Computed values

InNbO4 in Pnc2, +2.4% equibiaxial strain in (001) by r2SCAN+D3(BJ) -> ΔE vs. the undeformed cell 12.88 meV atom⁻¹, average in-plane stress (σ_xx + σ_yy)/2 (tensile > 0) 7.079 GPa
Cd2O3Zn in Cc, at a pressure of 10 GPa by DFT (PBEsol) -> volume per atom 11.2 Å³/atom